DFT results

| compound | symmetry | system | method | remark | result |
|---|---|---|---|---|---|
| amorphous indium-gallium oxide (1:2 In:Ga) | - | Ga atom (bonded to 5 O at 1.87 to 1.98 Å), quenched structure 5, no defects | r2SCAN | such values missed their lab check; a learned potential made the glass | nuclear quadrupole coupling constant C_Q of ⁷¹Ga -16.7 MHz; asymmetry parameter of the nuclear quadrupole interaction 0.61 |
| rutile TiO2 | - | Ru_Ti, charge 0, spin 1, about D2h symmetry, nucleus: Ru with 6 O at 1.94 to 2.00 Å, part of the defect and with the most spin | HSE06 | transition-metal guests' couplings missed their lab check; the orbital term is left out, and may be large | ¹⁰¹Ru Fermi-contact hyperfine parameter 76.8 MHz; ¹⁰¹Ru anisotropic hyperfine constant b (A∥ = a + 2b) -18.3 MHz |
| Mo | #229 | Al-Ti complex formed by replacing two Mo atoms with one Al and one Ti, 108-site supercell, 2.77 Å apart on lattice sites 2.73 Å apart, no shared host neighbours | PBEsol on rescaled r2SCAN geometries | the same calculation in r2SCAN missed its lab check on indium's pairs in Cu and Ag | binding energy (positive for attraction) -0.214 eV |
| OsAl | #221 | gold diffusing by the vacancy mechanism, occupying the Al lattice site, associated with a missing Al atom | RPBE on r2SCAN geometries | the same calculation in r2SCAN missed its lab check; a lower, disordered structure isn't counted; an upper bound | activation energy of diffusion at a fixed vacancy concentration 3.23 eV |
| tantalum-doped 2H-MoS2 (P63/mmc) at a doping level of 5.8×10²⁰ atoms/cm³ (3.12% Mo-site substitution) | - | layered bulk crystal, periodic neutral dopants, pristine r2SCAN+rVV10 cell, no SOC | HSE06 on r2SCAN+rVV10 geometries | not checked against measurements | number of free holes per dopant atom 1; computed undoped band-gap energy Eg0 1.489 eV |
| H/Ge(110) at a coverage of one H on every top-layer Ge atom | - | etch step (*Ge)(*GeH)2Ge• + XeF2(g) → (*Ge)(*GeH)2GeF + XeF(g) (the dangling bond taking F from XeF2), simulation cell of 1.36 nm² | rev-vdW-DF2//r2SCAN+rVV10 | r2SCAN+rVV10 missed its lab check on barriers; no saddle was found; other bonds change too; semilocal DFT tends to lower or remove radicals' barriers; the barrier from the intact adsorbed state is unknown | max(E_later − E_earlier) over all pairs of states on the reaction pathway, desorption included 2.32 eV |
| gaseous Ti(OMe)4(AsH3) | - | name: (arsine)tetramethoxotitanium | ωB97M-V//ωB97X-D3(BJ) | - | cation total energy change from the neutral's equilibrium geometry to its own (a weakly bound complex of fragments) -2.54 eV |
| the aqueous cleavage of the Si-N bond of Si(NHSiH3)(NH2)2-NH2 (a cluster model of silicon nitride) by HF2⁻ with NH4⁺ | - | 3 further explicit waters, etchant at 1 mol/L, its parts already together, associative path | r2SCAN-D4/SMD//B3LYP-D4 | this method missed its lab check; ωB97M-V's Si-N barriers are far below those from measured etch rates | effective activation Gibbs energy at 25 °C (maximum rise above the lowest preceding minimum, reactants included) 29.6 kJ mol⁻¹; base-10 logarithm of the per-bond Eyring rate in s⁻¹ at 25 °C and a pre-associated etchant concentration of 1 mol L⁻¹ 7.6 |
| TiSi2 | #63 | interstitial helium diffusion | r2SCAN+rVV10 on rescaled r2SCAN geometries | not checked against measurements; the barrier within one plane is at rougher settings; reaching this path from the most stable site may cost more | energy barrier to diffusion parallel to the (010) plane uncorrected for zero-point vibrations 1.07 eV; activation energy for migration in the (010) plane including r2SCAN zero-point energy 1.03 eV |
| amorphous gallium-zinc oxide (2:1 Ga:Zn) | - | O atom (bonded to 2 Ga and 1 Zn at 1.84 to 2.09 Å), quenched structure 4, no defects | r2SCAN | such values missed their lab check; a learned potential made the glass | ¹⁷O quadrupolar coupling constant C_Q 5.73 MHz; asymmetry parameter of the nuclear quadrupole interaction 0.34 |
| fluorinated (-111) facet of m-ZrO2 carrying 18.0 F per square nanometre | - | ligand transfer F* + SiHCl(CH3)2 → H* + SiFCl(CH3)2, which hands H to a top Zr atom (originally bonded to 5 F and 3 O), surface area of 1.33 nm² per cell | rev-vdW-DF2//r2SCAN+rVV10 | r2SCAN+rVV10 missed its lab check on barriers; the product has a lower form; the starting site has a lower form; the surface is metastable, as it has a lower form | largest cumulative energy rise from any state to a later one on the reaction and desorption pathway 1.29 eV |
| reaction N2H4* → 2 NH2* on Ir(111) precovered with 1.9 hfac per nm² | - | 1.61 nm² cell, hfac: hexafluoroacetylacetonate | optB88-vdW//rev-vdW-DF2 | the same calculation in rev-vdW-DF2 missed its lab check on clean surfaces' barriers; the barrier may be too low, as DFT didn't follow the whole path; the clean surface's cell may differ in width | ΔETS relative to the clean surface (gas-phase reference for both) -0.40 eV |